Simulation summary

## ordered In0.5Ga0.5As, recoiling As atom, CuAu-ordered zinc blende structure, bonded to 2 Ga and 2 In, 144-atom cell at 0 K, kicked about 3° off [1-11], 5° from pointing at a bonded neighbour, on a line that passes 0.2 Å from the Ga atom 2.5 Å ahead, one trajectory after a recoil of 9.95 eV
PBEsol on r2SCAN geometries results
remark: not checked against measurements
max. PE over trajectory frames (perfect lattice taken as zero): 6.93 eV

## InGaZnO4, recoiling O atom, layered, Ga/Zn-ordered structure, axes b < a < c, bonded to 1 Ga and 3 In, 182-atom cell at 0 K, kicked about 3° off [-100], 28° from pointing at a bonded neighbour, on a line that passes 1.1 Å from the In atom 2.0 Å ahead, one trajectory after a recoil of 22.6 eV
r2SCAN molecular dynamics results
remark: may be off, as a trajectory didn't conserve energy well; may depend on the k-points and the cell's size
potential energy increase ΔU with respect to the ideal lattice after 27.87 fs: 12.60 eV
potential energy increase ΔU with respect to the ideal lattice after 41.47 fs: 11.98 eV
potential energy increase ΔU with respect to the ideal lattice after 61.81 fs: 15.70 eV
potential energy increase ΔU with respect to the ideal lattice after 94.44 fs: 15.37 eV
potential energy increase ΔU with respect to the ideal lattice after 140.98 fs: 14.24 eV
potential energy increase ΔU with respect to the ideal lattice after 210.35 fs: 12.69 eV